Crystal & Case & Method & Remark & Infrared intensity (per cell, field normal to the surface) [km/mol] \\
\hline
α-cristobalite SiO2(101) with 4.9 single silanols per nm² & band of the O-H stretch of weakly hydrogen-bonded OH bonded to Si (3 modes per cell) at the reacting site before the step Mg-O-H* + HfCl4 → Mg-O-HfCl3* + HCl (earlier: MgCp2 binds at O-H and loses Cp as CpH, then H2O replaces the grafted group's Cp with OH, releasing CpH), 1.6 nm² cell & rev-vdW-DF2 & not checked against measurements; other bonds also changed, which the equation doesn't show & 26 \\